crystal, space group, system, method, remark, result
yttrium vanadium germanide (YVGe), P4/nmm, -, r2SCAN, -, interband ε2 (0.5 eV) 16; interband ε2 (0.75 eV) 18; interband ε2 (1 eV) 21; interband ε2 (1.25 eV) 23; interband ε2 (1.5 eV) 21; interband ε2 (2 eV) 21
intermetallic La5RuAg4, P4/mmm, -, r2SCAN, -, states at the Fermi level per eV per atom of its element (La 5d) 1.02; states at the Fermi level per eV per atom of its element (La 4f) 0.11; states at the Fermi level per eV per atom of its element (Ru 4d) 0.55; states at the Fermi level per eV per atom of its element (Ag 4d) 0.073
Cs2TaSeBr5, I4mm, -, r2SCAN+rVV10 shifted to the HSE06 gap, -, calculated onset above band gap 0.58 eV; onset of direct absorption at 10 per μm 3.38 eV; direct absorption at 589 nm 0.00 per μm; efficiency of an ideal solar cell 0.5 μm thick by direct absorption 3.4 %
cadmium neptunium fluoride (CdNpF6), R-3, -, r2SCAN shifted to the HSE06 gap, -, refractive index at 589 nm (across c) 1.49; refractive index at 589 nm (along c) 1.51
intermetallic NbCo4Ir, F-43m, -, r2SCAN, -, plasma frequency 2.97 eV; rms Fermi velocity 2.18 ×10⁵ m/s; resistivity times mean free path 15.0 ×10⁻¹⁶ Ω m²; spin polarisation of current 39 %
calcium ruthenium oxide (Ca4RuO6), R-3c, -, r2SCAN, -, bulk modulus 119 GPa
VP2H8Br6, I4/m, -, r2SCAN+rVV10 shifted to the HSE06 gap, -, refractive index at long wavelengths 2.12; electronic permittivity 4.51; refractive index at 589 nm 2.49; birefringence at long wavelengths 0.244; birefringence at 589 nm 0.660; onset of direct absorption at 1 per μm 2.11 eV
Rb2Mn3Se4, Ibam, -, r2SCAN+rVV10, -, hole mass (along a) 1.6 m_e; hole mass (along b) 3.4 m_e; hole mass (along c) 23 m_e
yttrium platinum silicide (Y2Pt3Si2), Pbam, -, r2SCAN, -, mean interband ε2 from 800 to 2500 nm 13
K2TaF7, Pnma, -, r2SCAN, -, field gradient Vzz (Ta) 17.7 ×10²¹ V/m²; field gradient's asymmetry (Ta) 0.20; quadrupole coupling size (Ta) 1360 MHz; highest NQR line (Ta) 290 MHz
intermetallic La3Ag6In5, Immm, -, r2SCAN, -, colour CIELAB (L*) 80; colour CIELAB (a*) -2; colour CIELAB (b*) 5; colour CIELAB (C*) 5
barium niobium fluoride (BaNb2F11), Ibam, -, HSE06, -, calculated gap of one spin 7.10 eV
ordered Cr2Ga0.5Al0.5, Cmmm, -, r2SCAN, -, resistivity times mean free path along worst axis 216 ×10⁻¹⁶ Ω m²
intermetallic RhSn2, Cmce, -, r2SCAN, -, elastic constant (C11) 183 GPa; elastic constant (C12) 76.6 GPa; elastic constant (C13) 76.1 GPa; elastic constant (C22) 195 GPa; elastic constant (C23) 82.9 GPa; elastic constant (C33) 193 GPa
ordered Ba0.875Sr0.0625Ca0.0625, P4/mmm, -, r2SCAN, -, density 3.26 g/cm³
α-cesium molybdate, -, -, r2SCAN, -, nearest neighbours (Mo–O) 1.77 Å; nearest neighbours (Cs–O) 2.98 Å
cobalt palladium oxide (CoPd2O6), P-31m, -, r2SCAN+U+rVV10, -, Curie Weiss temperature -12 K
intermetallic LaMg2Zn3, P6/mmm, -, r2SCAN, -, nearest neighbours (Mg–Zn) 2.75 Å; nearest neighbours (La–Mg) 3.26 Å
LiCrAsO, Pmma, -, r2SCAN, -, quadrupole coupling size (Cr) 32.7 MHz; highest NQR line (Cr) 16.4 MHz; field gradient Vzz (As) -17.4 ×10²¹ V/m²; field gradient's asymmetry (As) 0.94; quadrupole coupling size (As) 131 MHz; highest NQR line (As) 74.5 MHz
Li2TlBr3, P-4m2, -, r2SCAN+rVV10 shifted to the HSE06 gap, -, refractive index at long wavelengths 1.93; electronic permittivity 3.72; refractive index at 589 nm 1.99; birefringence at long wavelengths 0.015; birefringence at 589 nm 0.018; Abbe number 23
ScNiCuGa, F-43m, -, r2SCAN, -, volume 13.9 Å³ per atom
AgMoSbO6, P-31c, -, r2SCAN, -, elastic constant (C11) 205 GPa; elastic constant (C12) 144 GPa; elastic constant (C13) 34.7 GPa; elastic constant (C33) 64.4 GPa; elastic constant (C44) 11.5 GPa; elastic constant (C15) 0.0 GPa
Ni2PdPt2, C2/m, -, r2SCAN, -, states at Fermi level with spin-orbit coupling 0.95 per eV per atom
intermetallic Y5Au4In, P4/mmm, -, r2SCAN, -, mean Bader charge (Y) 1.69 e; mean Bader charge (Au) -1.77 e; mean Bader charge (In) -1.34 e
Ag3SbSe4, I-42m, Sb-121 Moessbauer spectrometry, r2SCAN+rVV10, -, isomer shift against InSb (Sb) 0.00 mm/s; quadrupole coupling (Sb) -0.28 mm/s; field gradient Vzz (Sb) 0.63 ×10²¹ V/m²; field gradient's asymmetry (Sb) 0.00
lanthanum cobalt silicide (La4CoSi), P-1, -, r2SCAN, -, elastic constant (C44) 19.0 GPa; elastic constant (C55) 19.6 GPa; elastic constant (C66) 14.6 GPa; elastic constant (C14) -1.1 GPa; elastic constant (C15) -2.2 GPa; elastic constant (C16) -8.0 GPa
rubidium promethium thulium telluride (Rb3Pm2TmTe6), C2/m, -, r2SCAN+rVV10, -, volume 37.5 Å³ per atom
calcium iridium aluminum silicide (CaIrAlSi2), I-4m2, Ir-193 Moessbauer spectrometry, r2SCAN, -, isomer shift against Ir metal (Ir) 0.02 mm/s
intermetallic Ba3Mg8Zn3, Immm, -, r2SCAN, "metallic, and in good metals electrons carry most of the heat", bulk over shear modulus 1.91; longitudinal sound speed 3.69 km/s; transverse sound speed 2.05 km/s; mean sound speed 2.28 km/s; Debye temperature 221 K; minimum lattice thermal conductivity 0.46 W/(m K)
VTe4At, P-1, -, r2SCAN+rVV10, -, energy above hull 56 meV/atom; density 6.40 g/cm³; formation energy with spin-orbit coupling -0.215 eV/atom
intermetallic ScRh6Sn4, P-6m2, -, r2SCAN, -, "electrons per atom (filled shells, Sn 5p) 2.6; band centre from the Fermi level (filled shells, Sn 5p) -3.60 eV"
BiSnBS4, P21, -, r2SCAN shifted to the HSE06 gap with spin–orbit coupling, -, refractive index at long wavelengths 2.87; electronic permittivity 8.26; refractive index at 589 nm 3.35; birefringence at long wavelengths 0.319; birefringence at 589 nm 0.515; onset of direct absorption at 1 per μm 2.04 eV